Calculations on Sb3Te2 in R-3m with GGA-PBEsol yield a formation energy per atom of 0.0 eV atom⁻¹.
Calculations on HfZrIn in P4/nmm with r²SCAN (remark: without LO-TO splitting) yield a top zone-centre optical mode of 179 cm-1.